Calculations on Y3IrAl3SnSi in P-6 with r2SCAN meta-GGA yield a CIE L* of 75, an a* of 2, a CIELAB b* of -1 and a chroma C* of 2.

With r2SCAN meta-GGA, we obtain for Au12Ge in Im-3 a CIE L* of 84, an a* of -1, a CIELAB b* of 4 and a chroma C* of 4.

Calculations on Zr5Al4 in P63/mcm with r2SCAN meta-GGA yield a CIE L* of 77, an a* of 1, a CIELAB b* of 5 and a chroma C* of 5.

With r2SCAN meta-GGA, we obtain for Y3IrIn3Ge2 in P-62m a CIE L* of 76, an a* of 2, a CIELAB b* of -1 and a chroma C* of 3.

With r2SCAN meta-GGA, we obtain for CaYZn2 in P4/mmm a CIE L* of 74, an a* of 0.00, a CIELAB b* of -1 and a chroma C* of 1.

Calculations on HfZrAuZn in Amm2 with r2SCAN meta-GGA yield a CIE L* of 75, an a* of 3, a CIELAB b* of 6 and a chroma C* of 6.

With r2SCAN meta-GGA, we obtain for Y6As2PS3 in C2/m a CIE L* of 46, an a* of -9, a CIELAB b* of -18 and a chroma C* of 20.

With r2SCAN meta-GGA, we obtain for YIrSn in P-62m a CIE L* of 72, an a* of 0.00, a CIELAB b* of -5 and a chroma C* of 5.

With r²SCAN+rVV10, we obtain for Na3Sr2YbBiAs2 in Amm2 a CIE L* of 65, an a* of -2, a CIELAB b* of -6 and a chroma C* of 6.

Calculations on CaNiO3 in I4/mcm with r²SCAN+U yield a CIE L* of 63, an a* of 6, a CIELAB b* of 2 and a chroma C* of 6.

Calculations on YAg4Zn2 in I4/mmm with r2SCAN meta-GGA yield a CIE L* of 84, an a* of -1, a CIELAB b* of 11 and a chroma C* of 11.

With r2SCAN meta-GGA, we obtain for Au5In2Ge2 in C2/m a CIE L* of 87, an a* of -1, a CIELAB b* of 0.00 and a chroma C* of 1.